Computed values

the cleavage of the Si–F bond in the Si(SiH<sub>3</sub>)<sub>3</sub>–F cluster model of halogen-etched silicon by OH⁻ in aqueous solution (1 further explicit water, etchant at 1 mol/L, associative path) was studied in r²SCAN-D4/SMD//B3LYP-D4 (remark: this method missed its lab check; no saddle was found, so a constrained structure stands in for it; with so few waters the separated reactants lie too high, so the etchant seems too reactive), where its activation free energy ΔG‡ from the isolated reactants to TS1 at 25 °C (H transfer with formation of the Si-O bond) equals 28.0 kJ mol⁻¹.
Within DLPNO-CCSD(T)/CBS//B3LYP-D4 plus ωB97M-V/SMD solvation, the aqueous cleavage of the Si-O bond of Si(OH)2(O⁻)-OSiH3 (a cluster model of SiO2 in an alkali) by HF (3 additional explicit water molecules, 1 M etchant, associative mechanism) (remark: this method missed its lab check) is found to have a reactant-complex free energy at 25 °C, referenced to the free reactants of -42.9 kJ mol⁻¹, an activation free energy from the separated reactants to the first transition state (Si–F bond formation) at 25 °C of -23.2 kJ mol⁻¹, a ΔG(separated reactants → intermediate adduct) at 25 °C of -36.8 kJ mol⁻¹, a Gibbs free energy change ΔG on going from the separated reactants to the second TS (Si–O scission) at 25 °C of -0.4 kJ mol⁻¹ and a G<sub>rel</sub> of the product complex (25 °C, reference: infinitely separated reactants) of -34.6 kJ mol⁻¹.
Within harmonic transition-state theory on rev-vdW-DF2, the elementary step SiF<sub>3</sub>N(CH<sub>3</sub>)<sub>2</sub>* + * → N(CH<sub>3</sub>)<sub>2</sub>* + SiF<sub>3</sub>* on Si-terminated Mo<sub>3</sub>Si(110) (remark: this method missed its lab check on barriers; DFT didn't follow the whole path) is found to have a log₁₀ of the forward rate constant k<sub>f</sub> (s⁻¹) at 200 °C of 7.9, a log₁₀ of the forward rate constant k<sub>f</sub> (s⁻¹) at 300 °C of 8.5, a log₁₀ of the forward rate constant k<sub>f</sub> (s⁻¹) at 400 °C of 8.9, a log10 of the reverse rate constant in s⁻¹ at 300 °C, per site at unit coverages of 4.6 and a log10 γ at 300 °C, γ = reaction probability per gas-surface collision of -4.1.
gaseous InI (name: indium monoiodide) was studied in ωB97M-V//ωB97X-D3(BJ) (remark: not checked against measurements), where its ionization energy without geometry relaxation equals 8.69 eV and its adiabatic electron affinity EA_ad equals 0.68 eV.